Calculated properties

| formula | case | functional | remark | result |
|---|---|---|---|---|
| N at the symmetric [11̄00] tilt grain boundary with (112̄2) boundary plane in hcp Ru | one solute atom per 0.95 nm² | PBEsol | the same calculation in r2SCAN missed its lab check | solute binding energy at the most stable site relative to an interstitial site in bulk Ru, negative if bound -0.63 eV |
| N at the coincidence interface of Ru(0001) with Ti-terminated TiN(111) | most stable interstitial site, one solute atom per 1.01 nm², matched at 16:13 surface cells, rotated by 13.9°, TiN strained by 0.3% and 0.3% | r²SCAN | not checked against measurements; an idealized interface, with no sites tried inside the TiN | segregation energy relative to an interstitial site in bulk Ru (negative = favorable segregation) -3.03 eV |